First-principles data

compound  symmetry  functional  remark  ΔEf [eV atom⁻¹]
Ba₂SbNbO₆  C2/m, no. 12  PBEsol  -  -2.53
ScAlGe  Cmcm, no. 63  r²SCAN  -  -0.65
K₂AlF₆  P3̄m1, no. 164  HSE06  -  -2.81
CsAg₃Br₄  Pm3̄m, no. 221  r²SCAN+D3(BJ)  doubtful: it includes the strain energy of another functional's geometry  -0.70